Simulation summary

compound	case	theory	remark	result
Ni solute at the Σ13 (31-40)/[0001] symmetrical tilt grain boundary of hcp Ru	1 solute atom per 0.83 nm²	RPBE	the same calculation in r2SCAN missed its lab check	E_seg,min (from a bulk Ru substitutional site, negative if bound) -0.55 eV
Cl at the coincidence interface of Ru(0001) with N-terminated WC-type TaN(0001)	one solute atom per 1.01 nm², matched at 16:13 surface cells, rotated by 13.9°, TaN strained by 2.2% and 2.2%	DFT (r2SCAN)	not checked against measurements; an idealized interface, with no sites tried inside the TaN	E_seg,min (from a bulk Ru substitutional site, negative if bound) -2.30 eV
aluminum segregated at the Ru(0001)∥TiN(001) coincidence interface	on the most strongly compressed Ru site, 1.01 nm²/solute, 16:11 matched surface cells, rotated 4.3°, TiN strained by 3.1%/-0.2%	DFT (r2SCAN)	not checked against measurements; an idealized interface, with no sites tried inside the TiN	solute segregation energy, referenced to a substitutional site in bulk Ru (negative values favour segregation) -0.42 eV
Cl-segregated Ru(0001)/α-quartz SiO2(0001) coincidence interface, O-terminated	lowest-energy interstitial position, area per solute 0.82 nm², commensurate at 13:4 surface cells, twist angle of 13.9°, in-plane strains of -0.9% and -0.9% in SiO2	DFT (r2SCAN)	not checked against measurements; an idealized interface, with no sites tried inside the SiO2; may depend strongly on the coverage; an atom of the other material was displaced	solute segregation energy, referenced to a substitutional site in bulk Ru (negative values favour segregation) -3.91 eV